Computed values

amorphous InGaZnO4 with a low mass density of 5.53 g cm⁻³, random O atom, defectless | r²SCAN with a full core hole (remark: such values missed their lab check; a learned potential made the glass) | centroid of the O K-edge absorption (over 528 to 548 eV, with 1 eV broadening, calibrated to ZnO's measured peak, mean over the 4 sites where it's bonded to 4 In) 538.38 eV | centroid of the O K-edge absorption (over 528 to 548 eV, with 1 eV broadening, calibrated to ZnO's measured peak, mean over the 6 sites where it's bonded to 1 In and 2 Ga) 538.70 eV | centroid of the O K-edge absorption (over 528 to 548 eV, with 1 eV broadening, calibrated to ZnO's measured peak, mean over the 10 sites where it's bonded to 1 In, 1 Ga and 1 Zn) 538.56 eV | centroid of the O K-edge absorption (over 528 to 548 eV, with 1 eV broadening, calibrated to ZnO's measured peak, mean over the 4 sites where it's bonded to 1 In, 1 Ga and 2 Zn) 538.66 eV
amorphous-phase In2O3, random O atom, defectless | LAK with a full core hole on r²SCAN geometries (remark: such values missed their lab check; a learned potential made the glass) | centroid of the O K-edge absorption (over 528 to 548 eV, with 1 eV broadening, calibrated to ZnO's measured peak, mean over 56 sites) 538.22 eV | centroid of the O K-edge absorption (over 528 to 548 eV, with 1 eV broadening, calibrated to ZnO's measured peak, lowest of 56 sites) 537.61 eV | centroid of the O K-edge absorption (over 528 to 548 eV, with 1 eV broadening, calibrated to ZnO's measured peak, highest of 56 sites) 538.63 eV | scatter (1σ) of the centroid of the O K-edge absorption (over 56 sites) 0.24 eV | centroid of the O K-edge absorption (over 528 to 548 eV, with 1 eV broadening, calibrated to ZnO's measured peak, mean over the 19 sites where it's bonded to 3 In) 538.22 eV | centroid of the O K-edge absorption (over 528 to 548 eV, with 1 eV broadening, calibrated to ZnO's measured peak, mean over the 37 sites where it's bonded to 4 In) 538.21 eV